Calculated properties

Crystal & Symmetry & Case & Theory & Lowest zone-center optical phonon frequency (negative if imaginary) [cm⁻¹] & Isotropic average of the lattice thermal conductivity tensor at room temperature [W m⁻¹ K⁻¹] & Average lattice thermal conductivity of the isotopically pure crystal at room temperature [W m⁻¹ K⁻¹] \\
\hline
ordered InTe0.5S0.5 & Pmn21 & -1.2% uniaxial strain parallel to [001] & DFT-PBEsol & 30.70 & 2.076 & 2.086 \\